Simulation summary

compound  symmetry  theory  result  expt.
Li2Ni3AlO6  C2  Boltzmann equation in r²SCAN+U  share of the lattice thermal conductivity that is tunnelling between modes at 300 K by the Boltzmann equation in r2SCAN+U 5.00 %; mean width of the phonons, as a share of their frequency, in r2SCAN+U at 300 K 1.8 %  -
rocksalt CaO  Fm3̄m, #225  Boltzmann equation in r²SCAN+U+rVV10  share of the lattice thermal conductivity that is tunnelling between modes at 300 K by the Boltzmann equation in r2SCAN+U 0.49 %; lattice thermal conductivity in its worst direction at 300 K by the Boltzmann equation in r2SCAN+U 31.83 W/(m K); ratio of the best direction's lattice thermal conductivity to the worst's at 300 K by the Boltzmann equation in r2SCAN+U 1.00; mean width of the phonons, as a share of their frequency, at 300 K by the Boltzmann equation in r2SCAN+U 1.35 %; mean lattice thermal conductivity in r2SCAN+U with dispersion forces at 300 K 31.83 W/(m K)  thermal conductivity = 14 W/(m K) (ceramic, pore-free)
olivine-type CaCoGeO₄  -  Boltzmann equation in r²SCAN+U  share of the lattice thermal conductivity that is tunnelling between modes at 300 K by the Boltzmann equation in r2SCAN+U 6.92 %; mean width of the phonons, as a share of their frequency, at 300 K by the Boltzmann equation in r2SCAN+U 2.19 %  -
MgV₂O₄  I4₁/a, #88  Boltzmann equation in r²SCAN+U  share of the lattice thermal conductivity that is tunnelling between modes at 300 K by the Boltzmann equation in r2SCAN+U 1.17 %; mean width of the phonons, as a share of their frequency, in r2SCAN+U at 300 K 0.7 %  -
Cr₂SiO₄  Fddd, #70  Boltzmann equation in r²SCAN+U  share of the lattice thermal conductivity that is tunnelling between modes at 300 K by the Boltzmann equation in r2SCAN+U 3.44 %; mean width of the phonons, as a share of their frequency, in r2SCAN+U at 300 K 1.4 %  -
crednerite CuMnO₂  -  Boltzmann equation in r²SCAN+U  share of the lattice thermal conductivity that is tunnelling between modes at 300 K by the Boltzmann equation in r2SCAN+U 0.56 %; mean width of the phonons, as a share of their frequency, at 300 K by the Boltzmann equation in r2SCAN+U 1.92 %  -
AgCoF₆  P1̄, #2  Boltzmann equation in r²SCAN+U  share of the lattice thermal conductivity that is tunnelling between modes at 300 K by the Boltzmann equation in r2SCAN+U 7.76 %; mean width of the phonons, as a share of their frequency, in r2SCAN+U at 300 K 3.6 %  -
RaCr2O6  Cmcm  Boltzmann equation in r²SCAN+U  share of the lattice thermal conductivity that is tunnelling between modes at 300 K by the Boltzmann equation in r2SCAN+U 8.37 %; mean width of the phonons, as a share of their frequency, at 300 K by the Boltzmann equation in r2SCAN+U 2.47 %  -
hausmannite (Mn₃O₄)  -  Boltzmann equation in r²SCAN+U  share of the lattice thermal conductivity that is tunnelling between modes at 300 K by the Boltzmann equation in r2SCAN+U 4.00 %; mean width of the phonons, as a share of their frequency, in r2SCAN+U at 300 K 1.5 %  -
MgFe2O4  Fd-3m  Boltzmann equation in r²SCAN+U  share of the lattice thermal conductivity that is tunnelling between modes at 300 K by the Boltzmann equation in r2SCAN+U 3.24 %; mean width of the phonons, as a share of their frequency, at 300 K by the Boltzmann equation in r2SCAN+U 1.71 %  -
Ti₂VO₄  Fdd2, #43  Boltzmann equation in r²SCAN+U  share of the lattice thermal conductivity that is tunnelling between modes at 300 K by the Boltzmann equation in r2SCAN+U 4.00 %; mean width of the phonons, as a share of their frequency, at 300 K by the Boltzmann equation in r2SCAN+U 1.30 %  -
Mn5O8  C2/m  Boltzmann equation in r²SCAN+U  share of the lattice thermal conductivity that is tunnelling between modes at 300 K by the Boltzmann equation in r2SCAN+U 2.39 %; mean width of the phonons, as a share of their frequency, at 300 K by the Boltzmann equation in r2SCAN+U 1.02 %  -